DFT results

| formula | system | theory | remark | 2S+1 (ground state) |
|---|---|---|---|---|
| gaseous ZrCl3⁻ | anion of: zirconium trichloride | ωB97M-V//ωB97X-D3(BJ) | a ground state's spin is unsure | 1 |